First-principles data

crystal & symmetry & case & measured & functional & remark & result \\
\hline
HZO & Pc & tantalum–aluminum complex (Ta$_{Hf}$–Al$_{Zr}$), ordered phase of the alloy, minimum-energy defect configuration at each q & - & HSE06 & its two charges lie on unlike sites or axes; not checked against measurements & charge-state transition level (1-/2-) referenced to the VBM 5.21 eV; pressure coefficient of the energy separation from the VBM up to the (-1/-2) level 40 meV/GPa; d[E$_{C}$ − ε(-1/-2)]/dP -29 meV/GPa \\
4H-silicon carbide & - & scandium–boron complex (Sc$_{Si}$–B$_{Si}$), charge-state-specific ground-state geometry & - & r2SCAN & the pair may not be bound; not checked against measurements & charge-state transition level (1-/2-) referenced to the VBM 1.18 eV; pressure coefficient of the energy separation from the VBM up to the (-1/-2) level 8 meV/GPa; d[E$_{C}$ − ε(-1/-2)]/dP -6 meV/GPa \\
theta-aluminum oxide & C2/m & interstitial hydrogen (H$_{i}$), total magnetization (μB): 0 for q = +1, 1 for q = 0 & - & HISS & one charge is never the lowest (negative U); this method missed its lab check & charge-state transition level (1+/0) referenced to the VBM 6.21 eV; charge-state transition level (1+/0) under the CBM 1.63 eV \\
ferroelectric orthorhombic hafnia & - & carbon-on-oxygen substitution (C$_{O}$), 4-fold Hf-coordinated O site, mean distance 2.18 Å, total magnetic moment 1 μB for q = -1 and 0 μB for q = -2 & - & HSE06 & - & charge-state transition level (1-/2-) referenced to the VBM 3.10 eV; charge-state transition level (1-/2-) under the CBM 2.99 eV \\
Zn4SeS3 & P-43m & C on Se's site, an ordered alloy & - & HSE06 & the host's gap may be too narrow & charge-state transition level (3+/2+) referenced to the VBM 0.46 eV; charge-state transition level (3+/2+) under the CBM 2.57 eV; charge-state transition level (2+/0) referenced to the VBM 0.49 eV; charge-state transition level (2+/0) under the CBM 2.54 eV; charge-state transition level (0/1-) referenced to the VBM 0.82 eV; charge-state transition level (0/1-) under the CBM 2.22 eV \\
zinc-blende GaAs & F-43m & O on As's site, net spin 1 μB at charge 0 and 0 μB at charge -1 & GaAs (F-43m): defect level below the conduction band = 825 meV (for O, deep acceptor, O on As site (EL-0)) & HSE06 & one charge is never the lowest (negative U) & charge-state transition level (0/1-) referenced to the VBM 0.90 eV; charge-state transition level (0/1-) under the CBM 0.45 eV \\
aluminum nitride & - & zinc–calcium complex (Zn$_{Al}$–Ca$_{Al}$), charge-state-specific ground-state geometry & - & DD-r2SCAN & the spin is unsure; not checked against measurements & charge-state transition level (1+/0) referenced to the VBM 0.93 eV; pressure coefficient of the energy separation from the VBM up to the (+1/0) level -2 meV/GPa; d[E$_{C}$ − ε(+1/0)]/dP 46 meV/GPa \\
cubic carbon & Fd$\bar{3}$m & platinum at a substitutional site (Pt$_{C}$), overall spin moment 2 μB when the defect charge is 0, 3 μB when it is -1, metastable arrangement when it is 0 & - & r2SCAN & this method missed its lab check & charge-state transition level (0/1-) referenced to the VBM 3.22 eV; charge-state transition level (0/1-) under the CBM 1.14 eV \\
zinc-blende AlAs & F-43m & interstitial H, net spin 1 μB at charge 0 and 0 μB at charge -1 & - & HSE06 & one charge is never the lowest (negative U) & charge-state transition level (0/1-) referenced to the VBM 0.47 eV; charge-state transition level (0/1-) under the CBM 1.62 eV \\
ZrSiO4 & I41/amd & F on O's site next to a vacancy of O, in its lowest form at each charge & - & r2SCAN & not checked against measurements & charge-state transition level (3+/1+) referenced to the VBM 2.41 eV; pressure coefficient of the energy separation from the VBM up to the (+3/+1) level -24 meV/GPa; d[E$_{C}$ − ε(+3/+1)]/dP 52 meV/GPa \\
zinc oxide & - & vacancy–silver complex (V$_{Zn}$–Ag$_{Zn}$), charge-state-specific ground-state geometry & - & HSE06 & not checked against measurements & charge-state transition level (0/1-) referenced to the VBM 0.72 eV; pressure coefficient of the energy separation from the VBM up to the (0/-1) level -10 meV/GPa; d[E$_{C}$ − ε(0/-1)]/dP 27 meV/GPa \\
LiNbO3-type lithium tantalate & - & interstitial chlorine (Cl$_{i}$) & - & G0W0 from r2SCAN + r2SCAN relaxation energies & a lower state may be missing; the guest may have taken a host atom's site; the host's gap is unsure; not converged with the cell's size; not checked against measurements & charge-state transition level (3+/1+) referenced to the VBM 1.87 eV \\